Experiment gives unstrained AlAs (cubic, F-43m) a band gap of 2.16 eV (indirect). At the HSE06@PBE level, cubic AlAs (-3% equibiaxial strain in (001), other strain components zero) shows a calculated VBM–CBM gap of 1.9 eV.